Calculated properties

crystal; space group; method; calculated band gap [eV]
SrNi3O4; Pm-3n; PBE; 0.0
monoclinic BiCs2F6In; #12; HSE06; 2.0